Simulation summary

FeCo2Ir2 (R-3m) | r2SCAN | total magnetic moment per atom: 0.18 μB per atom
CaZn(CO3)2 (R-3) | r2SCAN+rVV10 | total magnetic moment per atom: 0.00 μB per atom
Na2Mg(CO3)2 (R-3) | HSE06 | total magnetic moment per atom: 0.00 μB per atom
MnAl2SiO6 (C2) | r2SCAN+U | total magnetic moment per atom: 0.00 μB per atom
Fe3Ir (Pm-3m) | r2SCAN | total magnetic moment per atom: 2.50 μB per atom
LiIn2 (F-43m) | r2SCAN | total magnetic moment per atom: 0.00 μB per atom
Mg4MnTe4S (I-4) | r2SCAN+rVV10 | total magnetic moment per atom: 0.00 μB per atom
ordered InSb0.5As0.5 (P-4m2) | r2SCAN+rVV10 | total magnetic moment per atom: 0.00 μB per atom
Na2FeIO6 (P21/c) | r2SCAN+U | total magnetic moment per atom: 0.00 μB per atom
Ra2LaTaO6 (I4/m) | HSE06 | total magnetic moment per atom: 0.00 μB per atom
SbH3 (antimony trihydride) (P213) | r2SCAN+D4 | total magnetic moment per atom: 0.00 μB per atom
NiPt6Si (Fm-3m) | r2SCAN | total magnetic moment per atom: 0.00 μB per atom
Fr2Rb2OBr2 (Pbam) | r2SCAN+rVV10 | total magnetic moment per atom: 0.00 μB per atom
Li4TiO4 (lithium orthotitanate) (Cmcm) | r2SCAN | total magnetic moment per atom: 0.00 μB per atom
MnSbO4 (P-1) | PBE | total magnetic moment per atom: 0.00 μB per atom
CoMnO3(OH) (Pm) | r2SCAN+U | total magnetic moment per atom: 0.00 μB per atom
Li2CrN2 (Pna21) | r2SCAN | total magnetic moment per atom: 0.40 μB per atom
CoVO4 (I41md) | r2SCAN+U | total magnetic moment per atom: 0.00 μB per atom
HfAs (P63/mmc) | PBE | total magnetic moment per atom: 0.00 μB per atom
NaTlCl2 (Fd-3m) | r2SCAN+rVV10 | total magnetic moment per atom: 0.00 μB per atom
Ta2TcSe6 (Cm) | r2SCAN+rVV10 | total magnetic moment per atom: 0.00 μB per atom
pyrite-type iridium dioxide | r2SCAN | total magnetic moment per atom: 0.21 μB per atom
Y2Au5In3 (R-3m) | r2SCAN | total magnetic moment per atom: 0.00 μB per atom
SrRu2B2 (I4/mmm) | PBE | total magnetic moment per atom: 0.00 μB per atom